Computed values

Nb substituting for Sn in CaSnO3 (Pnma) (1 in 8) was studied in r²SCAN, where its cell parameter a equals 5.712 Å, its b lattice parameter equals 7.921 Å, its c-axis lattice parameter equals 5.526 Å, its average distance from the dopant site to its 6 nearest neighbors equals 2.004 Å and its relative change in mean atomic volume equals 1.073 %.